DFT results

crystal & space group & case & method & remark & valence band maximum below the vacuum level [eV] \\
\hline
RbClF & I4/mmm & (100) surface, 7.9 Å film & r2SCAN & - & 5.32 \\
Sr5SnSe6 & C2/m & (010) surface, 6.5 Å film & r2SCAN & - & 3.31 \\
GaAl4As2Sb3 & I-4m2 & (100) surface, 8.4 Å film & r2SCAN & - & 5.06 \\
Mo5S7SeTe2 & Cm & sheet, 1 layer & rVV10 & doubtful & 5.61 \\
lithium barium calcium phosphide (Li$_{2}$BaCaP$_{2}$) & P-3m1 & (11-20) surface plane, 6.6 Å slab & PBEsol & - & 3.37 \\
strontium silver telluride (SrAg$_{2}$Te$_{2}$) & P-3m1 & (11-20) surface plane, 13.9 Å slab & TASK & - & 4.38 \\
In$_{4}$S$_{3}$Se$_{3}$(100) surface & C2 & 19.6 Å slab & TM & - & 5.90 \\
CaHe2ZrF6 & Fm-3m & (110) surface, 9.0 Å film & r2SCAN & - & 8.74 \\
SnPtO4 & C2/m & sheet, 2 layers & sX-LDA & - & 9.32 \\
WSSe & Pnma & sheet, 3 layers & rev-vdW-DF2 & - & 5.10 \\
SrCoSeO$_{6}$(11-20) surface & P312 & 7.3 Å slab & r2SCAN & - & 6.80 \\
MgTeMoO$_{6}$ & P2$_{1}$2$_{1}$2 & two-dimensional structure, 2-layer-thick film & rVV10 & - & 8.11 \\